Simulation summary

Crystal & Space group & Case & Theory & Remark & Result & experimental value \\
\hline
wurtzite-stannite Cu$_{2}$CdSnS$_{4}$ & - & Bi atom occupying a Cd lattice site, 1 in 4 & DFT-HSE06 & - & computed HOMO-LUMO gap 0.000 eV & - \\
Hf$_{5}$In$_{3}$ & P6$_{3}$/mcm & Ta atom occupying a Hf lattice site (8-fold site), 1 in 20 & DFT-PBEsol & - & N(E) within ~0.4 eV of E$_{F}$ 0.832 states/eV per atom & - \\
Ru$_{2}$AlSi & P4/mmm & Fe atom occupying a Ru lattice site, 1 in 16 & DFT-PBEsol & - & N(E) within ~0.4 eV of E$_{F}$ 0.480 states/eV per atom & - \\
(100) Ag$_{8}$Ge surface & I4/mmm & 17.2 Å film & DFT-HSE06 & - & workfunction 3.97 eV & - \\
Nb$_{2}$Mo$_{2}$O$_{11}$ & R$\bar{3}$m & 2D sheet, 1 layer & DFT-PBEsol & - & conduction-band effective mass 0.55 m_0 & - \\
ZrS2IBr & P-1 & - & PET-OMAD-S+D3(BJ) (machine-learned potential) & without LO-TO splitting & maximum zone-center phonon frequency (no LO-TO splitting) 534 cm⁻¹ & - \\
Ni3In & P63/mmc & V substituting for Ni, 1 in 18 & DFT-PBEsol & - & lattice parameter a 5.293 Å; unit cell dimension c 4.179 Å; average bond length at the dopant site (12 nearest neighbors) 2.622 Å; volumetric strain based on volume per atom 1.139 % & - \\
Ba$_{4}$MnNi$_{3}$As$_{4}$N$_{2}$ & P1 & - & MACE-MPA-0 (machine-learned potential) & - & mean atomic volume 21.5 Å^3/atom & - \\
GaB$_{2}$As$_{2}$Sb & Cm & - & DFT-PBEsol & - & N(E) within ~0.4 eV of E$_{F}$ 0.197 states/eV per atom & - \\
InGaAl10N10As2 & P1 & - & DFT-PBEsol & - & computed bandgap energy 0.00 eV & - \\
CoNi$_{4}$Si$_{10}$ & C2/m & neutral Ni vacancy defect (site 2 of 2), 45-atom cell & DFT-r2SCAN & - & mean outward displacement of first-shell atoms from the defect site -0.108 Å; largest displacement of a host atom 0.142 Å & - \\
tungstenite (WS$_{2}$) & P6$_{3}$/mmc & - & r²SCAN+rVV10 & - & computed widest DOS gap near the Fermi level E$_{F}$ 1.130 eV; computed HOMO-LUMO gap 1.130 eV & band gap 1.3 eV (2H, bulk) \\
LaY$_{4}$Se$_{5}$ & R$\bar{3}$m & neutral H interstitial, 30-atom cell & DFT-r2SCAN & - & N(E) within ~0.4 eV of E$_{F}$ 0.462 states/eV per atom & - \\
orthorhombic ZnGeN$_{2}$ & Pna2$_{1}$ & W atom occupying a Zn lattice site, 1 in 8 & mTASK & doubtful & net spin magnetisation per cell 2 μ_B & - \\
CoPt$_{4}$Zn & P4/mmm & - & DFT-PBEsol & - & lattice parameter a 2.729 Å; unit cell dimension c 11.26 Å; crystal density 17.92 g cm⁻³; average nearest-neighbour interatomic distance 2.629 Å; shortest interatomic distance 2.601 Å & - \\
Ge$_{3}$N$_{4}$ & - & (0001) slab, about 8 Å thick & DFT-HSE06 & - & valence band maximum below the vacuum level 6.75 eV & - \\
Pb4GeTe5 & R-3m & (11-20) surface, 6.7 Å film & HLE16 & - & electron affinity 4.92 eV & - \\
AgInSeTe & R3m & (11-20) surface, 8.9 Å film & DFT-HSE06 & - & valence band maximum below the vacuum level 5.61 eV & - \\
ZrNbCN & P3m1 & Hf atom occupying a Zr lattice site (site 3 of 3), 8.33% Hf & DFT-PBEsol & - & N(E) within ~0.4 eV of E$_{F}$ 0.286 states/eV per atom & - \\
(10$\bar{1}$0) Sc$_{3}$Pd$_{2}$Cu surface & P$\bar{3}$m1 & 11.9 Å film & HSE12 & - & N(E) within ~0.2 eV of E$_{F}$ 0.499 states/eV per atom & - \\
(001) AgAs$_{2}$ surface & P2$_{1}$/c & 11.5 Å film & DFT-r2SCAN & doubtful & workfunction 5.10 eV & - \\
AlPt$_{13}$Pd$_{2}$ & Amm2 & close pair & DFT-r2SCAN & - & minimum distance between the two aluminum atoms 2.978 Å & - \\
Bi2Se2Te & R3m & sheet, 2 layers & rVV10 & doubtful & valence band maximum below the vacuum level 5.15 eV & - \\
(100) SrMgGaGe$_{2}$ surface & I$\bar{4}$m2 & 4.3 Å film & DFT-r2SCAN & - & N(E) within ~0.2 eV of E$_{F}$ 0.814 states/eV per atom & - \\
Ca$_{2}$SnS$_{4}$ & Pbam & neutral Sn vacancy defect, 28-atom cell & DFT-r2SCAN & - & net spin magnetisation per cell 4 μ_B; maximum local spin moment 0.594 μ_B & - \\
TiNbMnRu & - & (110) film, about 9 Å thick & DFT-PBEsol & - & lattice parameter a 4.304 Å; cell length b 6.087 Å; average nearest-neighbour interatomic distance 2.537 Å; separation of the outermost nuclei along the surface normal 6.463 Å & - \\
BaMgAuZn & R3m & - & DFT-PBEsol & - & N(E) within ~0.4 eV of E$_{F}$ 0.580 states/eV per atom & - \\
Li$_{3}$UO$_{4}$ & I4/mmm & - & MACE-MPA-0 (machine-learned potential) & - & mean atomic volume 10.8 Å^3/atom & - \\
(010) Mg$_{2}$Cd$_{2}$S$_{3}$Se surface & Cm & 8.2 Å film & TASK & - & computed minimum vertical band gap 3.901 eV & - \\
(010) Sr$_{2}$Ag$_{2}$Ge surface & C2/c & 8.9 Å film & DFT-r2SCAN & - & workfunction 2.88 eV & - \\
ordered InP$_{0.375}$As$_{0.625}$ & P3m1 & Al atom occupying an In lattice site (site 3 of 8), 1 in 24 & DFT (LDA) & doubtful: it includes the strain energy of another functional's geometry & ΔE$_{sub}$ -0.58 eV & - \\
VCr$_{8}$ & I4/mmm & - & DFT-PBEsol & - & N(E) within ~0.2 eV of E$_{F}$ 0.587 states/eV per atom; G$_{H}$ 127.8 GPa; modulus of elasticity (Hill average) 331.8 GPa; elastic modulus C$_{11}$ 520.9 GPa; elastic modulus C$_{12}$ 151.9 GPa; elastic modulus C$_{13}$ 147.8 GPa & - \\